Simulation summary

r2SCAN gives rhombohedral Rb2MgHf2O6 [R-3, #148] a hole mass (in the ab plane) of 2.8 m_e and a hole mass (along c) of 7.6 m_e.

r2SCAN predicts that Sr4O3F2 [C2/m] has a hole mass (along b) of 2.2 m_e and a hole mass (along a) of 3.9 m_e.

r2SCAN predicts that triclinic Ga3O3N [P1, #1] has a hole mass (at 3° from c) of 7.4 m_e.

r2SCAN predicts that orthorhombic CaZnSnAs2 [Cmc21, #36] has a hole mass (along b) of 0.40 m_e, a hole mass (along a) of 0.82 m_e and a hole mass (along c) of 0.92 m_e.

r2SCAN+U gives Ba4LaCrTi4O15 [Cmmm] a hole mass (along c) of 4.6 m_e and a hole mass (along a) of 13 m_e.

r2SCAN gives monoclinic SrAu2(SO4)4 [C2/m, #12] a hole mass (along b) of 3.6 m_e.

r2SCAN predicts that monoclinic SrGaH4I [C2/m, #12] has a hole mass (at 13° from a) of 2.1 m_e, a hole mass (along b) of 3.8 m_e and a hole mass (at 13° from the normal to the ab plane) of 14 m_e.

r2SCAN predicts that monoclinic Cs4Ga5Al [C2, #5] has a hole mass (at 21° from [101]) of 1.2 m_e, a hole mass (along b) of 4.1 m_e and a hole mass (at 2° from [10−1]) of 7.1 m_e.

r2SCAN+rVV10 gives orthorhombic CaLaAgTeSe2 [Cmcm, #63] a hole mass (along a) of 0.26 m_e, a hole mass (along c) of 1.6 m_e and a hole mass (along b) of 6.6 m_e.

r2SCAN gives Li3CeS3 [R-3] a hole mass (in the ab plane) of 28 m_e.

r2SCAN+rVV10 gives triclinic C16H15N3O3S [P-1, #2] a hole mass (at 20° from c) of 1.1 m_e, a hole mass (at 25° from [1−10]) of 4.0 m_e and a hole mass (at 9° from the normal to the bc plane) of 19 m_e.

r2SCAN+rVV10 predicts that orthorhombic RbGd2CuSe4 [Cmcm, #63] has a hole mass (along a) of 0.40 m_e, a hole mass (along c) of 1.4 m_e and a hole mass (along b) of 3.3 m_e.